Crystal	Space group	Case	Method	Remark	Result
ScGa2AlN4	P-42m, #111	-	PBEsol	-	electron effective mass m* 0.27 m0
PtAg3	Pm-3m, #221	[111] axis strained uniaxially by +2%	r2SCAN	doubtful: differences from other cells or methods may come from unequal k-meshes, smearings or other settings; without LO-TO splitting	ω_max(Γ) 176 1/cm
Cu3Au-type CrPt3	-	+1.5% equibiaxial strain in (001)	r2SCAN	without LO-TO splitting	ω_max(Γ) 208 1/cm
Al2Ga2TeSe2S	Pm, #6	-	r2SCAN+D3(BJ)	-	atomic volume 26 Å³ per atom
Rh2Ni3	Immm, #71	-	HSE06	doubtful: the cell isn't fully relaxed	calculated electronic band gap 0.0 eV
CaReF6	R-3	-	r2SCAN	-	highest spin magnetic moment among all atomic sites 1.780 μB
Nb2C	P-3m1	-2.4% uniaxial strain along [0001]	CHGNet 0.3.0 (machine-learned potential)	without LO-TO splitting	ω_max(Γ) 322 1/cm
Ag2TiS3	Cmc21	-	PBEsol	-	electron effective mass m* 0.87 m0